monoclinic Si5GeN8 (Pm, #6), point defect C_N (site 1 of 8), 1 out of 16 / mBJ / total spin moment per cell 1 μB / largest atomic spin magnetic moment 0.421 μB
willemite-II Si3N4 (I-43d), Bi substituting for Si, 1 in 12 / GGA-PBEsol (remark: doubtful: the moment doesn't fit the electron count, so bands are partly filled on this k-mesh) / total spin moment per cell 0.808 μB / largest atomic spin magnetic moment 0.110 μB
NbVO4 (I41md), neutral Nb vacancy, 36-atom cell / HSE / total spin moment per cell 7 μB / largest atomic spin magnetic moment 1.463 μB
Cd2Zn3S3Te2 (R3m), In substituting for Cd (next to 1 S and 3 Te), 25% In / GGA-PBE (remark: doubtful) / total spin moment per cell 0.389 μB / largest atomic spin magnetic moment 0.059 μB
orthorhombic MgLiN, point defect V_Li (q = 0), 24-atom host supercell / r²SCAN / total spin moment per cell 0.917 μB / largest atomic spin magnetic moment 0.135 μB
orthorhombic Zr3SiO8 (Cmmm, #65), point defect Bi_Zr (site 2 of 2), 1 out of 6 / GGA-PBEsol (remark: doubtful) / total spin moment per cell 0.333 μB / largest atomic spin magnetic moment 0.063 μB
O3-TiNaO2, point defect Ti_Na (q = 0), 28-atom host supercell / GGA-PBE (remark: doubtful) / total spin moment per cell 2.646 μB
tetragonal MoWO6 (P4mm, #99), vanadium incorporated on the Mo sublattice, 1 out of 4 / LDA+U (remark: doubtful) / total spin moment per cell 0.098 μB / largest atomic spin magnetic moment 0.007 μB